Calculated properties

r2SCAN+rVV10 with HSE06 band edges run on stibnite Sb2S3 [Pnma], interstitial Ti (remark: a lower state may be missing; less sure for a partly filled d or f shell; a charge may not be stable; the guest may have taken a host atom's site) finished: transition level (0/2-) above Ev = 1.55 eV, transition level (0/2-) below Ec = 0.28 eV
r2SCAN+rVV10 with HSE06 band edges run on orthorhombic Sb2Se3, interstitial W (remark: a lower state may be missing; the guest may have taken a host atom's site; spin-orbit coupling matters here, and is left out; less sure for a partly filled d or f shell) finished: transition level (2+/0) above Ev = 0.93 eV, transition level (2+/0) below Ec = 0.48 eV
dielectric-dependent range-separated hybrid r2SCAN run on isolated Sn adatom on an unsupported 1T-PtSe2 monolayer (remark: such values missed their lab check) finished: double donor level (2+/+) above Ev = 0.34 eV, double donor level (2+/+) below Ec = 2.13 eV, vacuum-referenced (+2/+1) charge transition level = -6.10 eV, donor level (+/0) above Ev = 0.94 eV, donor ionization energy (+/0) = 1.54 eV, vacuum-referenced (+1/0) charge transition level = -5.51 eV
HSE06 run on GaAlSb2 (gallium aluminum antimonide) [No. 115], Pb at the Al position, an ordered alloy (remark: spin-orbit coupling matters here, and is left out; this method missed its lab check) finished: donor level (+/0) above Ev = 0.98 eV, donor ionization energy (+/0) = 0.11 eV
G₀W₀@r2SCAN + r2SCAN relaxation energies run on anosovite-type Ta3N5, Rh at the Ta position, on the 8f site with 6 N neighbours at a mean 2.09 Å (remark: less sure for a partly filled d or f shell; not converged with the cell's size; not checked against measurements) finished: double acceptor level (-/2-) above Ev = 1.08 eV
HSE06 + a hydrogenic model with r2SCAN's band mass run on InAl3P4 (indium aluminum phosphide) [No. 215], Mg at the In position, an ordered alloy (remark: the host's gap may be too narrow; not checked against measurements) finished: acceptor ionization energy (0/-) = 0.14 eV, acceptor level (0/-) below Ec = 2.26 eV
DD-r2SCAN run on rutile GeO2 [No. 136], complex formed by Ga at the Ge position and Ga at the Ge position, in its lowest form at each charge (remark: the pair may not be bound; not checked against measurements) finished: double acceptor level (-/2-) above Ev = 1.47 eV, shift per unit pressure of the (-1/-2) defect level measured from the valence band edge, ET − EV = 2 meV/GPa, d(EC − ET)/dp, -1/-2 level = 50 meV/GPa
DD-r2SCAN run on 3C-SiC, Cl at the C position, net spin 0 μB at charge +3 and 1 μB at charge +2 finished: triple donor level (3+/2+) above Ev = 1.65 eV, triple donor level (3+/2+) below Ec = 0.95 eV
DD-RSH-CAM run on B-Nb2O5, interstitial F (remark: a lower state may be missing; the guest may have taken a host atom's site; this method missed its lab check) finished: transition level (4+/3+) above Ev = 1.63 eV, transition level (4+/3+) below Ec = 3.19 eV, triple donor level (3+/2+) above Ev = 1.93 eV, triple donor level (3+/2+) below Ec = 2.89 eV, double donor level (2+/+) above Ev = 2.68 eV, double donor level (2+/+) below Ec = 2.13 eV
HSEsol run on rhombohedral perovskite LaAlO3, complex formed by interstitial H and Mg at the Al position, in its lowest form at each charge (remark: not checked against measurements) finished: transition level (0/2-) above Ev = 4.54 eV
HSE06 run on quartz (SiO2) [No. 154], complex formed by interstitial H and Al at the Si position, net spin 1 μB at charge -1 and 0 μB at charge -2 (remark: one charge is never the lowest (negative U); the pair isn't bound at some charges) finished: double acceptor level (-/2-) above Ev = 5.82 eV, double acceptor level (-/2-) below Ec = 2.01 eV
PBEsol on r2SCAN geometries run on amorphous SiOₓ (x = 1.5) containing one interstitial Ge atom, mean over cells' lowest sites (remark: not checked against measurements; the glass is a bond-switching model; charge or spin leaves the guest in some cells) finished: donor level (+/0) above Ev = 0.20 eV
dielectric-dependent range-separated hybrid r2SCAN run on Ni_ad on free-standing ML 2H-WSe2 at 4% tensile biaxial strain (remark: the same atoms are lower as another defect; such values missed their lab check) finished: donor level (+/0) above Ev = 0.42 eV, donor ionization energy (+/0) = 1.54 eV, vacuum-referenced (+1/0) charge transition level = -5.43 eV
r2SCAN with HSE06 band edges run on ferroelectric SrBi2Ta2O9, Ir at the Bi position (remark: spin-orbit coupling matters here, and is left out; less sure for a partly filled d or f shell; a charge may not be stable; the host's gap is unsure) finished: triple donor level (3+/2+) above Ev = 1.41 eV, triple donor level (3+/2+) below Ec = 2.36 eV, double donor level (2+/+) above Ev = 1.64 eV, double donor level (2+/+) below Ec = 2.13 eV, acceptor ionization energy (0/-) = 3.13 eV, acceptor level (0/-) below Ec = 0.63 eV
r2SCAN+rVV10 with HSE06 band edges + a hydrogenic model with r2SCAN's band mass run on As2Se3 [No. 12], Sr at the As position, on the 4i site with 3 Se neighbours at a mean 2.47 Å (remark: this method missed its lab check) finished: acceptor ionization energy (0/-) = 0.00 eV, acceptor level (0/-) below Ec = 1.06 eV
r2SCAN+rVV10 on r2SCAN geometries run on interstitial Mn in amorphous Al2O3, mean over cells' lowest sites (remark: not checked against measurements; a learned potential made the glass) finished: triple donor level (3+/2+) above Ev = 0.63 eV
DD-r2SCAN run on Si-I, complex formed by interstitial O and interstitial N, net spin 0 μB at charge +1 and 1 μB at charge 0 (remark: one charge is never the lowest (negative U)) finished: donor level (+/0) above Ev = 0.99 eV, donor ionization energy (+/0) = 0.16 eV
r2SCAN+rVV10 on r2SCAN geometries run on interstitial Ir in amorphous Si4O5N2, mean over cells' lowest sites (remark: not checked against measurements; a learned potential made the glass; inside a band) finished: triple donor level (3+/2+) above Ev = -0.75 eV
r2SCAN+rVV10 with HSE06 band edges + a polaron self-interaction correction run on wurtzite CdS [No. 186], K at the Cd position (remark: a charge may not be stable; this method missed its lab check) finished: acceptor ionization energy (0/-) = 0.65 eV, acceptor level (0/-) below Ec = 1.58 eV
G₀W₀@r2SCAN + r2SCAN+rVV10 relaxation energies run on Ge4Se3S [No. 2], Rh at the Ge position, an ordered alloy, on the 2i site with 1 S + 2 Se neighbours at a mean 2.53 Å (remark: less sure for a partly filled d or f shell; a lower state may be missing; a charge may not be stable; not converged with the cell's size; not checked against measurements) finished: double acceptor level (-/2-) above Ev = 1.16 eV
r2SCAN with HSE06 band edges run on zircon-type ZrSiO4, Sn at the Si position (remark: the host's gap may be too narrow) finished: transition level (0/2-) above Ev = 5.16 eV, transition level (0/2-) below Ec = 1.29 eV
HISS run on monoclinic HfO2 [No. 14], complex formed by Al at the Hf position and Al at the Hf position, net spin 2 μB at charge +2 and 1 μB at charge +1 (remark: the same atoms are lower as another defect; the host itself traps this carrier about as well; this method missed its lab check) finished: double donor level (2+/+) above Ev = 0.92 eV, double donor level (2+/+) below Ec = 5.65 eV
G₀W₀@r2SCAN + r2SCAN relaxation energies run on ScAl7N8 (scandium aluminum nitride) [No. 8], Ir at the Al position, an ordered alloy, on the 2a site with 4 N neighbours at a mean 1.91 Å (remark: spin-orbit coupling matters here, and is left out; less sure for a partly filled d or f shell; a charge may not be stable; an unsure finite-size correction; the carriers may be the host's own; the host's gap may be too narrow; not converged with the cell's size; not checked against measurements) finished: triple donor level (3+/2+) above Ev = 0.09 eV
DD-RSH-CAM run on ferroelectric LiNbO3 [R3c], Au on Nb's site (remark: spin-orbit coupling matters here, and is left out; less sure for a partly filled d or f shell) finished: transition level (0/2-) above Ev = 3.01 eV, transition level (0/2-) below Ec = 3.18 eV, triple acceptor level (2-/3-) above Ev = 3.80 eV, triple acceptor level (2-/3-) below Ec = 2.40 eV, transition level (3-/4-) above Ev = 4.17 eV, transition level (3-/4-) below Ec = 2.02 eV